Calculated properties

compound  system  functional  remark  result
bond scission of adsorbed AlHCl that gives AlCl* and H* on nickel (111)  -  optB88-vdW//rev-vdW-DF2  this method puts whole depositions too far uphill  reaction energy E_rxn, non-interacting separate adsorbates -0.81 eV
subsurface hydrogen occupying an interstitial position in Al-terminated Al3Ta(110)  weakest-bound H at 10.0 atoms/nm² (7/cell), most stable site at 2.15–5 Å depth, others still adsorbed  rev-vdW-DF2  -  wavenumber ν̃ of the lowest of three localised hydrogen vibrations in a static lattice 500 cm-1; H local vibrational mode (LVM) frequency, middle of three, host frozen 577 cm-1; largest of the three hydrogen vibration frequencies in the rigid-lattice approximation 1644 cm-1